Simulation summary

Within r2SCAN, TiVO₃ (R3̄, #148) is found to have a theoretical E_gap of 0.62 eV.